We ran r²SCAN ΔSCF on r²SCAN+rVV10 geometries on a Mo atom (in Cl2MoO2; bonded to 2 O and 2 Cl, and to Cl of the surface) of reacted MoO2Cl2 (turned into Cl3MoO2 (with Cl from the slab, on Si)) on (2×1)-reconstructed Si0.5Ge0.5(100) with each dimer atom capped by a single Cl (θ = 0.82 nm⁻²) (remark: not checked against measurements; one random arrangement of the alloy; other products may be lower; less sure for a transition metal in a compound) and found that its molybdenum 3d5/2 binding-energy shift due to initial-state effects, relative to Mo bonded to 2 O and 2 Cl in an isolated MoO2Cl2 molecule is 0.94 eV.